Within MACE-MPA-0 (machine-learned potential), a Fe-for-Co substitution (FeCo) (site 1 of 2) in LiCo2 (space group P63/mmc, No. 194) (1 in 24) is found to have a substitutional energy of 0.09 eV.
A Zn-for-Mg substitution (ZnMg) in antifluorite Mg2Ge (1 in 16) was studied in PET-OMat-S+D3(BJ) (machine-learned potential), where its substitutional energy equals 0.66 eV.
A Sb-for-Se substitution (SbSe) in WMo3Se2Te6 (space group Imm2, No. 44) (1 in 4) was studied in r2SCAN+rVV10 (remark: doubtful: it includes the strain energy of another functional's geometry), where its substitutional energy equals 1.78 eV.
Within rev-vdW-DF2, an In-for-Ti substitution (InTi) (next to 3 S and 3 Se) in TiSnS3Se (space group P3m1, No. 156) (1 in 6) (remark: doubtful: it includes the strain energy of another functional's geometry) is found to have a substitutional energy of 3.02 eV.
Within DFT (r2SCAN), P substituting for Si (site 1 of 5) in Ge7Si5 (space group R3) (1 in 10) is found to have a substitutional energy of 0.49 eV.
Within PET-OMAD-S (machine-learned potential), a Cd-for-Al substitution (CdAl) in Rh3Al (space group P63/mmc, No. 194) (1 in 6) is found to have a substitutional energy of 2.49 eV.
A Te-for-I substitution (TeI) (site 1 of 2) in beta-BiI (1 in 12) was studied in DFT-LDA (remark: doubtful: it includes the strain energy of another functional's geometry), where its substitutional energy equals 1.17 eV.
Within LAK, an Ag-for-In substitution (AgIn) (site 1 of 4) in Au2In2SnSb (space group Pmm2, No. 25) (1 in 8) (remark: doubtful: it includes the strain energy of another functional's geometry) is found to have a substitutional energy of 0.10 eV.
Within DFT (PBEsol), a Zn-for-In substitution (ZnIn) in Au3AgIn (space group P3m1, No. 156) (1 in 6) (remark: doubtful: it includes the strain energy of another functional's geometry) is found to have a substitutional energy of 0.59 eV.
O substituting for Br in K4Br3Cl (space group Im-3m) (1 in 12) was studied in PBE+D3(BJ) (remark: doubtful: it includes the strain energy of another functional's geometry), where its substitutional energy equals 3.14 eV.
A B-for-C substitution (BC) in cubic antiperovskite MgCNi3 (1 in 8) was studied in DFT (PBEsol), where its substitutional energy equals -0.44 eV.
Hf substituting for Ta in TiTaCo6 (space group P4/mmm) (1 in 4) was studied in DFT (PBE) (remark: doubtful: it includes the strain energy of another functional's geometry), where its substitutional energy equals 0.28 eV.
Within DFT (r2SCAN), a Pb-for-Al substitution (PbAl) in CdInAlO4 (space group R3m, No. 160) (1 in 4) (remark: doubtful: it includes the strain energy of another functional's geometry) is found to have a substitutional energy of 6.22 eV.
Sn substituting for Tl (site 5 of 5) in Li6CdTl5 (space group P3m1) (1 in 15) was studied in DFT (PBE) (remark: doubtful: it includes the strain energy of another functional's geometry), where its substitutional energy equals -0.27 eV.
An Al-for-Si substitution (AlSi) in β-Si3N4 (space group P63/m, No. 176) (1 in 12) was studied in DFT (r2SCAN) (remark: doubtful: it includes the strain energy of another functional's geometry), where its substitutional energy equals 1.42 eV.
A Cd-for-Ag substitution (CdAg) in B1 AgCl (1 in 16) was studied in SevenNet-0 (machine-learned potential), where its substitutional energy equals -1.05 eV.